DFT results

compound; symmetry; case; functional; remark; log₁₀[Φ/(atoms m⁻¹ s⁻¹)] at 100 °C; log₁₀[Φ/(atoms m⁻¹ s⁻¹)] at 400 °C; log₁₀[Φ/(atoms m⁻¹ s⁻¹)] at 800 °C
trinickel aluminide; Pm-3m; Cl hopping between interstitial positions, P_HCl = P_H2 = 1 bar, hypothetical dilute solution with compound formation suppressed; r²SCAN + harmonic transition-state theory; "not checked against measurements; run without spin, though r2SCAN would give the crystal moments; the small cell strains the interstitial, raising its energy; the small cell strains the saddle, raising its energy"; -67.5; -29.8; -12.2